First-principles data

RPBE gives GaN in #186 (B4 structure, equitriaxial tension) a hydrostatic tensile stress (at 11% mean linear strain) of 24.2 GPa and a hydrostatic tensile stress (at 11.5% mean linear strain) of 24.3 GPa.